With HSE06 hybrid DFT, we obtain for the (11-20) surface of Y3N2 (space group R-3m, No. 166) (thickness t = 3.5 Å) a density of states within about 0.2 eV of the Fermi level of 0.676 states/eV per atom.